Computed values

Ti2PtPdIn2 (space group P-6m2) by r2SCAN => length of lattice vector a 4.627 Å, lattice parameter c 5.593 Å, volumetric mass density 10.04 g/cm3, nearest-neighbor distance averaged over all atoms 2.706 Å
SrCdO2 (space group Pnma), on the lattice of SrZnO2 by r2SCAN => static dielectric constant ε_0 11.6
Cs2KRbTe2 (space group P-4m2) by PBEsol => elastic stiffness constant C33 19.78 GPa, elastic stiffness constant C44 3.91 GPa, Poisson's ratio (Hill) 0.334, longitudinal wave speed c_L in a polycrystal 2.314 km s⁻¹, transverse acoustic velocity v_T in polycrystalline form 1.155 km s⁻¹, θ_D from elastic constants 103.2 K
LaAgSb (space group P-6m2) by HSE06 => lowest zone-center optical phonon frequency (negative if imaginary) 38.02 1/cm